Computed values

formula	symmetry	system	functional	length of the shortest N–Ga bond at the defect center in a supercell of 64 lattice sites with single-k-point sampling [Å]	average distance between the defect O and its 3 neighbouring Ga atoms in a supercell of 64 lattice sites sampled at a single k-point [Å]	total magnetic moment (spin contribution) [Bohr magnetons]
zinc-blende GaAs	F-43m	N on As's site next to O on As's site, charge +1, Cs symmetry	DFT-r2SCAN	1.972	2.016	0